compound	symmetry	system	theory	remark	maximum zone-center phonon frequency (no LO-TO splitting) [cm-1]
ordered WAl₀.₅Ga₀.₅S₄	Cm	-	PET-OMat-S (machine-learned potential)	without LO-TO splitting	435
CuZnSn₂Sb₄	I4̄	4.5 GPa	DFT (PBEsol)	without LO-TO splitting	244
ZrRuFePb	F-43m	-	hybrid DFT (HSE06)	without LO-TO splitting	227
SrMg₂Se₃	Immm	-	DFT (r2SCAN)	without LO-TO splitting	247
Ga₄BP₅	R3m	-	PET-OMAD-S (machine-learned potential)	without LO-TO splitting	711
ZrSn₃S₆Se₂	C2/m	-	DFT (PBEsol)	without LO-TO splitting	312
KMgRhH6	F-43m	-	DFT (r2SCAN)	without LO-TO splitting	1952
ordered Cd₀.₂₅Hg₀.₂₅Zn₀.₅Se	R3m	-	DFT (r2SCAN)	without LO-TO splitting	224
GaAl4N2As3	R3m	+1.5% biaxial strain in the (0001) plane	DFT (r2SCAN)	without LO-TO splitting	720
L12 TiRh₃	-	uniaxial strain ∥ [111]: +1.5%	DFT (r2SCAN)	without LO-TO splitting	226
Zr₂TaRu₆Sn₃	Cmmm	-	DFT (r2SCAN)	without LO-TO splitting	244
Ta₃B₂	P4/mbm	-	PET-OMAD-S (machine-learned potential)	without LO-TO splitting	590
SiH₃Cl	Pmn2₁	-	rVV10	without LO-TO splitting	2223
ordered CaSe₀.₈Te₀.₂	I4/m	(001) biaxial strain, ε = -1%	DFT (r2SCAN)	without LO-TO splitting	229
CdZn2Se3	Imm2	at 2 GPa	DFT (r2SCAN)	without LO-TO splitting	229
RbNaMgO2	C2/c	-	DFT (r2SCAN)	without LO-TO splitting	572